Calculated properties

transition-state theory on rev-vdW-DF2//r2SCAN+rVV10 run on NH2/NH-terminated amorphous Si3N4 (4.3 NH2/nm², 4.3 NH/nm²), reaction [C6H4N3]* + Hf(NMe2)4 → NMe2* + [C6H4N3]Hf(NMe2)3 (Hf(NMe2)4 = tetrakis(dimethylamido)hafnium) at a full inhibitor layer of benzotriazole (bound by benzotriazole + NH2* → C6H4N3* + NH3; 3.4 per nm²), less one molecule per cell,, 1.16 nm² cell, gas at 10 Pa (remark: not checked against measurements; from a constrained structure, not a true saddle; its edge-sharing tetrahedra may be unusually reactive; one patch of a glass that a learned potential made; the slab has a lower form; the top may be a constrained point on the way into the layer; with estimated vibrations) finished: log10 of the first-order rate constant for reaction of the adsorbed species, in s⁻¹, at 250 °C = -9.3
transition-state theory on HSE06-D3(BJ)//r2SCAN+rVV10 run on amorphous SiO2 with 4.1 OH/nm², reaction Ru(tmm)(CO)3 → Ru(tmm)(CO)2* + CO (Ru(tmm)(CO)3 = tricarbonyl(trimethylenemethane)ruthenium) at a full inhibitor layer of butyl(dimethylamino)dimethylsilane (bound by SiMe2(nBu)(NMe2) + H* → SiC6H15* + C2H7N; 2.1 per nm²), less one molecule per cell,, 1.45 nm² cell, gas at 10 Pa (remark: not checked against measurements; one patch of a glass that a learned potential made; the slab has a lower form; with estimated vibrations) finished: log10 of the first-order rate constant for reaction of the adsorbed species, in s⁻¹, at 250 °C = -5.8
transition-state theory on rev-vdW-DF2//r2SCAN+rVV10 run on bare (0001) face of ruthenium, reaction [C4H10O3P]H* + RuCp2 → [C4H10O3P]Ru(C5H5)* + CpH (RuCp2 = bis(cyclopentadienyl)ruthenium) at a full inhibitor layer of butylphosphonic acid (bound by BuPO3H2 → PC4H10O3* + ½ H2; 5.7 per nm²), 1.57 nm² cell, gas at 10 Pa (remark: not checked against measurements; from a constrained structure, not a true saddle; the reference layer relaxed to a lower form; with estimated vibrations) finished: log10 of the first-order rate constant for reaction of the adsorbed species, in s⁻¹, at 250 °C = -63.0
transition-state theory on optB88-vdW//r2SCAN+rVV10 run on amorphous Al2O3 with 7.2 OH/nm², reaction Mo(CO)6 → Mo(CO)5* + CO at a full inhibitor layer of hexanethiol (bound by HexSH + OH* → C6H13S* + H2O; 4.5 per nm²), 1.11 nm² cell, gas at 10 Pa (remark: not checked against measurements; from a constrained structure, not a true saddle; one patch of a glass that a learned potential made; the slab has a lower form; with estimated vibrations) finished: log10 of the first-order rate constant for reaction of the adsorbed species, in s⁻¹, at 250 °C = -37.3